DFT results

With r²SCAN+rVV10, we obtain for PbI2 in I41/amd a static dielectric constant ε_0 of 30.6. In the lab, PbI2 (P-3m1) shows a static permittivity of 21 (298 K).
With r2SCAN meta-GGA, we obtain for zircon ScVO4 a static dielectric constant ε_0 of 17.6.
Calculations on Zn2SiO4-II with r2SCAN meta-GGA yield a static dielectric constant ε_0 of 8.9. As measured, Zn2SiO4 (willemite, R-3) has a static permittivity of 6.5 (ceramic, at microwave frequency).
Calculations on monoclinic NaSc(SO4)2 in C2/m with r²SCAN+rVV10 yield a static dielectric constant ε_0 of 7.6.
With r2SCAN meta-GGA, we obtain for monoclinic Tc7CuSi13 in Cc a static dielectric constant ε_0 of 65.4.
With r²SCAN+rVV10, we obtain for orthorhombic Pb2SnF6 in Aem2 a static dielectric constant ε_0 of 29.6.
With r2SCAN meta-GGA, we obtain for orthorhombic Hf2N2Se in Immm a static dielectric constant ε_0 of 26.1.
Calculations on Rb2HfF6 in P-3m1 with HSE06 hybrid DFT yield a static dielectric constant ε_0 of 9.8.
Calculations on claudetite (As2O3) in P21/c with HSE06+D3 yield a static dielectric constant ε_0 of 6.9. In the lab, As2O3 (senarmontite type, Fd-3m) shows a static permittivity of 3.3.
With r2SCAN meta-GGA, we obtain for Cu3TaTe4 in P-43m a static dielectric constant ε_0 of 8.8.
With r2SCAN meta-GGA, we obtain for monoclinic BeHfF6 in C2/c a static dielectric constant ε_0 of 5.4.
Calculations on orthorhombic Na3ScGe2O7 in Pnma with r2SCAN meta-GGA yield a static dielectric constant ε_0 of 10.0.
With r²SCAN+rVV10, we obtain for Cd2ZnTeO6 in P21/c a static dielectric constant ε_0 of 17.6.
Calculations on L-Mg2NF with HSE06 hybrid DFT yield a static dielectric constant ε_0 of 10.3.
Calculations on rhombohedral LiVO3 in R3c with r²SCAN+rVV10 yield a static dielectric constant ε_0 of 19.5. Experiment gives LiVO3 (C2/c) a static permittivity of 20 (single crystal, along c).
Calculations on KAg2SbS4 in I-42m with r²SCAN+rVV10 yield a static dielectric constant ε_0 of 9.8.